First-principles data

revPBE0 gives monoclinic AlNbO4 (C2/m, no. 12) (+2% biaxial strain in the (001) plane) a calculated energy gap of 5.86 eV. GGA-PBEsol predicts that Mg2ZnHg3Se3Te3 (Cm, no. 8) (remark: doubtful: the gap is so narrow that the bands may be inverted) has an electron effective mass m* of 0.04 m_0. HSE predicts that BaF2 (P63/mmc) (remark: doubtful: it includes the strain energy of another functional's geometry) has a ΔE vs. fluorite phase of 136.4 meV atom⁻¹. r2SCAN-L predicts that ZrAg3 (P6_3/mmc, no. 194) has an E_f of 0.08 eV/atom. r2SCAN+D3(BJ) predicts that SnPtS2Te2 (P3m1, no. 156) (-1% biaxial strain in the (0001) plane) has an a of 3.796 Å, a c of 12.08 Å, a density of 6.975 g/cm3, a mean NN distance of 2.634 Å, a d_min(Te–first shell) of 2.652 Å and a longest Te–neighbour distance in the first coordination sphere of 2.658 Å. HSE gives GaAlSb2 (I-42d) a calculated energy gap of 1.40 eV. GGA-PBEsol gives TaPt8 (I4/mmm, no. 139) an E_f of -0.43 eV/atom. GGA-PBEsol predicts that TiAgCu4 (F-43m, no. 216) (+3% shear strain between [001] and [110]) has a DOS within ~0.2 eV of EF of 0.688 states/eV per atom, a strain energy of 2.951 meV atom⁻¹ and a shear stress of 2.405 GPa. r²SCAN gives Hg3PbSe4 (P-43m, no. 215) a directional harmonic mean hole mass ⟨1/mh*⟩⁻¹ of 1.457 m_0, an ω_max(Γ) of the simulation cell of 157.7 cm⁻¹ and an enthalpy of mixing ΔH_mix from the F-43m end members HgSe and PbSe of 29.12 meV atom⁻¹. r2SCAN+D3(BJ) predicts that In2Sc3P2N3 (C2/m) has an E_f of -0.97 eV/atom. rSCAN predicts that TaVB4 (P6/mmm) (2 + 2 superlattice) has a DOS within ~0.4 eV of EF of 0.364 states/eV per atom. HSE gives Li2InGaSe4 (I-4) a volume per atom of 24.9 Å^3/atom.